Simulation summary

Compound	Space group	System	Method	Result
AgZn2GaS4	I-42m	(100) slab, 13.7 Å thick	GGA-PBEsol	surface energy σ 0.8 J m⁻²
CaZnPH	P63mc	(11-20) surface, 4.0 Å film	r2SCAN+rVV10	surface energy σ 0.9 J m⁻²
Cs2GeCl4Br2	I4/mmm	-	AM05	compression modulus 10 GPa
Hf4Ru7Si6	Im-3m	neutral ruthenium vacancy (6-fold site), 34 atoms/cell	r²SCAN	mean radial displacement of the defect's first coordination shell (positive outward) 0.041 Å; largest host-atom relaxation distance 0.081 Å